At the r²SCAN level, the fcc Rh(111) / D022 Al3Nb(112) junction (stack order bottom → top, 13:3 coincidence-lattice match, strained by at most 2.4%, twist angle 21° between consecutive crystals' close-packed rows) (remark: an idealized interface) shows a bottom Rh net Bader charge per unit interface area of -10.1 e/nm² and a net areal Bader charge of the upper Al3Nb layer of 10.1 e/nm². At the r²SCAN level, the fcc Rh(111) / 4 atomic planes of rock-salt TaN(001) / fcc Rh(111) junction (listed from the bottom up, matched at 15:10:15 surface cells, strained by up to 2.2%, each crystal's close-packed rows turned from the last one's by 4° then 4°, the two leads twinned) (remark: an idealized interface) shows a bottom Rh net Bader charge per unit interface area of -5.1 e/nm², a total Bader net charge of the TaN divided by cross-sectional area of 10.1 e/nm² and a net Bader charge per unit area of the upper Rh of -5.1 e/nm².